Calculated properties

1. Sn3Si6C (space group Imm2), +1% biaxial strain in the (001) plane: WC (remark: doubtful: the k-mesh, or the interpolation on it, may be too coarse) electronic density of states near the Fermi level (within about 0.2 eV) 0.136 states/eV per atom
2. intermetallic CuInNiSn$_2$ (space group P3m1, No. 156), lattice fixed to that of CuAuNiSn$_2$: SG4 electronic density of states near the Fermi level (within about 0.2 eV) 0.373 states/eV per atom
3. intermetallic Nb$_2$Co$_2$In (space group P4/mbm, No. 127), -1.5% uniaxial strain parallel to [100]: GGA-PBEsol electronic density of states near the Fermi level (within about 0.2 eV) 0.711 states/eV per atom, strain energy 2.005 meV/atom, axial stress under uniaxial loading (tensile positive) -2.739 GPa
4. intermetallic Pt$_3$Cu$_4$ (space group R3m, No. 160), -1% (0001) biaxial strain: HSE12s electronic density of states near the Fermi level (within about 0.2 eV) 0.302 states/eV per atom